## bare tungsten(110), reaction [I]* + HfCp(NMe2)3 → NMe2* + [I]Hf(C5H5)(NMe2)2 (HfCp(NMe2)3 = (cyclopentadienyl)tris(dimethylamido)hafnium) at a full inhibitor layer of iodoethane (bound by EtI → C2H4* + I* + ½ H2; 2.7 per nm²), A = 1.48 nm², P = 10 Pa
transition-state theory on rev-vdW-DF2//r2SCAN+rVV10 results
remark: not checked against measurements; with estimated vibrations
log10 of the net turnover frequency in s⁻¹ at 150 °C, neglecting competing reactions: -20.9
log10 of the net turnover frequency in s⁻¹ at 250 °C, neglecting competing reactions: -18.3
log10 of the net turnover frequency in s⁻¹ at 350 °C, neglecting competing reactions: -16.5

## polar orthorhombic (Pca21) Hf0.5Zr0.5O2 with Ti on 6.25% of the cation sites, clamped to the polar phase's (111) plane at 0% biaxial strain, in its own lowest orientation, one quasi-random Hf15Zr15Ti2O64 cell
LDA results
remark: not checked against measurements
energy referenced to the polar Pca21 film: 0.0 meV per formula unit

## gas-phase dissociation Si(vinyl)Cl2⁺ → SiCl2⁺ + C2H3
ωB97M-V//ωB97X-D3(BJ) results
remark: not checked against measurements
energy change on dissociation at 0 K: 4.88 eV

## amorphous multicomponent oxide with In, Ga and Zn cations in a mole ratio of 2:3:1, Ga atom (neighbours O at 1.82, 1.84, 1.85 and 1.90 Å; nearest metal Ga at 3.11 Å), defect-free quenched configuration #1
LAK ΔSCF on r2SCAN geometries results
remark: not checked against measurements; a learned potential made the glass
ΔEB(Ga 2p) with respect to the pristine-film Ga average: -0.17 eV

## NH2/NH-terminated amorphous Si3N4 (4.3 NH2/nm², 4.3 NH/nm²), reaction N-H* + TiBr4 → N-TiBr3* + HBr, 1.16 nm² periodic slab model
r2SCAN+rVV10 results
remark: not checked against measurements; its edge-sharing tetrahedra may be unusually reactive; one patch of a glass that a learned potential made; the slab has a lower form
overall energy change of reaction from isolated reactants to isolated products: -0.32 eV

## gas-phase dissociative electron attachment e⁻ + Si(NEtMe)(OMe)3 → Si(NEtMe)(OMe)2⁻ + OCH3
PBE0-D3(BJ)//ωB97X-D3(BJ) results
remark: not checked against measurements
thermochemical threshold Eth(0 K): 3.77 eV

## gaseous Al(vinyl)Cl, name: chloro(vinyl)aluminium
ωB97M-V//ωB97X-D3(BJ) results
remark: not checked against measurements
vertical ionization energy: 7.73 eV
first adiabatic ionization energy: 6.85 eV
vertical EA: 1.22 eV
EA_adiab: 1.75 eV
VDE (anion): 2.11 eV

## regular Al-O bond near the interface of Al2O3 on Al0.25Ga0.75N(0001), 1.6 Å into the amorphous Al2O3 from interface 1, the Ga face, (0001), of Al0.25Ga0.75N against Al2O3, total charge 0, reaction: among the atoms of Al-O + H2O, a step that breaks Ga-O, O-Al, O-Al, Al-O and O-H and forms Ga-O, Al-O, O-H, O-Al, Al-O, Al-O and Al-O
r2SCAN results
remark: one path at one site in one model; not checked against measurements
ΔE_rxn: -0.64 eV

## amorphous ternary oxide containing gallium and zinc in a mole ratio of 1 to 2, Zn atom (neighbours O at 1.88, 1.92 and 2.05 Å; nearest metal Zn at 2.66 Å; 2.2 Å from the defect) at an O vacancy (charge +1; the missing O was bonded to 1 Ga and 2 Zn; nearest metals Ga at 1.9 Å, Zn at 2.2 Å, Zn at 2.3 Å, Zn at 3.3 Å and Zn at 3.4 Å)
HSE06 on r2SCAN geometries results
remark: a learned potential made the glass; this form is never the stable one in HSE06
s-orbital spin population in the atom's PAW sphere: 0.005 electrons
p component of the local spin magnetization in the PAW sphere: 0.009 electrons
on-site d spin population (PAW sphere): 0.006 electrons

## the product complex of the gas-phase ligand exchange PtF6 + AlH3 → PtHF5 + AlH2F, triplet
PW6B95-D3(BJ)//ωB97X-D3(BJ) results
remark: not checked against measurements; strong spin-orbit coupling is left out
enthalpy relative to the separated reactants at 298 K: -682.0 kJ/mol

## atomic Al adsorbed on Al/Ni-terminated NiAl(110) precovered with 12.2 Al per nm², periodic surface cell of 1.64 square nanometres
r2SCAN+rVV10//rev-vdW-DF2 results
remark: the same calculation in rev-vdW-DF2 missed its lab check on clean surfaces; the surface itself rearranges
E_form relative to bulk Al: -0.48 eV

## α-cristobalite SiO2(101) with 4.9 single silanols per nm², surface O atom (bonded to Si, and to Hf of the adsorbate; 0.3 Å below the adsorbate-free surface's top heavy atom) beside the adsorbed product of the step Hf-O-H* + SiH3(NiPr2) → Hf-O-SiH3* + HNiPr2 (earlier: HfCl4 binds at O-H and loses Cl as HCl, then H2O replaces the grafted group's Cl with OH, releasing HCl (three times)), coverage 0.61 per nm²
HSE06 ΔSCF on r2SCAN+rVV10 geometries results
remark: its lab check passed, but had no case like this; the product may have lower forms
O 1s core-level binding energy (CLBE, from the surface's pre-adsorption vacuum level, aligned to one measured peak): 537.16 eV
ΔEB(O 1s) relative to the substrate line: -0.79 eV

## amorphous ZrO2, one Kr atom, at one cell's bottleneck, in a ring of 5 Zr and 5 O atoms, centred 1.78 Å from the nearest atom of the undisturbed glass, closest contact Kr to O 2.50 Å
r2SCAN+rVV10 results
remark: not checked against measurements; a learned potential made the glass; bonds of the glass change; a lower path may be missing
activation energy for permeation, from the gas phase to the top of the easiest path through the glass: 6.51 eV
diffusion barrier (highest point on the lowest-barrier path through the glass, relative to the lowest-energy site): 4.57 eV
permeation-barrier zero-point correction ΔE_ZPE: 0.02 eV

## aqueous reaction H3PO4 + [Ga(OH)3(NH2)]⁻ → NH3 + [P(O)(OH)2(OGa(OH)3)]⁻, non-ionized species at 1 mol·L⁻¹ in pure water, solvent not modeled explicitly
DLPNO-CCSD(T)/CBS//B3LYP-D4 plus ωB97M-V/SMD solvation results
remark: checked against only a few measurements
ΔG_rxn at 25 °C: -102.4 kJ/mol

## aqueous conversion of [Hf(CHO2)(OH)3(H2O)2] (distorted octahedral, singlet, ligand bound by 1 carboxyl O) to [Hf(CHO2)(OH)3(H2O)] (octahedral, singlet, ligand bound by 2 carboxyl O), balanced by liquid water; ligand, in any protonation state: formate
LC-ωPBE-D3(BJ)/SMD//B3LYP-D4 with no outer waters results
remark: not checked against measurements
ΔG° at 25 °C: 10.0 kJ/mol

## amorphous multicomponent oxide with In, Ga and Zn cations in a mole ratio of 1:3:2, H atom (neighbours Ga at 1.71 Å (which has 3 O), In at 1.99 Å (5 O); nearest O at 2.65 and 2.70 Å) at an O vacancy holding one H (charge 0; as H on metal; the missing O was bonded to 1 In and 2 Ga; nearest metals Ga at 1.6 Å, Ga at 1.9 Å, In at 2.5 Å, Zn at 3.3 Å and In at 3.5 Å)
r2SCAN results
remark: a learned potential made the glass; it may ionize in a larger cell; this form is never the stable one in HSE06
s-orbital spin population in the atom's PAW sphere: 0.041 electrons